Crystal	System	Functional	Remark	Result
atomic F adlayer on Al/Ni-terminated NiAl(110)	0.94 nm² surface supercell	RPBE//rev-vdW-DF2	not checked against measurements; the surface itself rearranges; at best metastable in rev-vdW-DF2	mean formation energy per adsorbate (12.8 per nm², against F2(g)) -3.52 eV
gaseous InMe3(CO)	name: carbonyltrimethylindium	CCSD(T)//ωB97X-D3(BJ)	not checked against measurements	vertical ionization energy 8.90 eV; adiabatic ionization energy 7.92 eV; adiabatic electron affinity 0.35 eV; anion vertical detachment energy 1.20 eV
the aqueous oxidation of the Si-Si bond of SiH2(OH)-SiH2CH3 (a cluster model of carbon-doped silicon) by H2O2	3 further explicit waters, etchant at 1 mol/L, multistep oxidation	DLPNO-CCSD(T)/CBS//B3LYP-D4 plus ωB97M-V/SMD solvation	this method missed its lab check; the change with temperature is unreliable	log10 of the Eyring rate per bond in s⁻¹ (80 °C, 1 mol/L of etchant) -5.8
OCH<sub>3</sub>-functionalized α-cristobalite SiO<sub>2</sub>(101) (4.9 groups nm⁻²)	aniline adsorbed, 1.63 nm² surface unit cell	transition-state theory on r2SCAN+rVV10	not checked against measurements	Arrhenius activation energy of molecular desorption (250 °C) 0.52 eV; log10 of the prefactor of molecular desorption in s⁻¹ (250 °C) 16.9; log10 of the rate constant of molecular desorption in s⁻¹ (150 °C) 10.6; log10 of the rate constant of molecular desorption in s⁻¹ (250 °C) 11.8; log10 of the rate constant of molecular desorption in s⁻¹ (350 °C) 12.6
Si(110) surface with all other sites capped by H	band of the bend of SiH bonded to three Si (4 modes per cell) at the reacting site before the step SiH2Cl2(g) → SiHCl2* + H* (at two bonded surface atoms (bare Si and bare Si)), 1.3 nm² supercell	r2SCAN+rVV10	not checked against measurements; this method's intensities are noisy on Si and Ge, and weak ones by twofold or more	infrared intensity (per cell, field normal to the surface) 2.5 km/mol
a C vacancy with N in place of Si beside it near the interface of SiO2 on the polar faces of 4H-SiC	3.8 Å into the 4H-SiC from interface 1, the Si face, (0001), of 4H-SiC against SiO2	r2SCAN	one site in one model; the defect moves or rebonds away from this site; includes a wider rearrangement of the stack; not checked against measurements	passivation reaction energy (negative if exothermic) exchanging atoms with N2 molecules and Si (Fermi level at mid-gap of 4H-SiC) -0.53 eV
gaseous RuEt	name: ethylruthenium	ωB97M-V//ωB97X-D3(BJ)	not checked against measurements; spin-contaminated	anion vertical detachment energy 0.67 eV
silicon–selenium neutral-atom pair in isolation	lowest state found, impact parameter b = 0, vs. E<sub>cm</sub>	scalar-relativistic ωB97M-V	not checked against measurements	distance of closest approach (at 1000 eV) 0.4944 Å; distance of closest approach (at 3000 eV) 0.3249 Å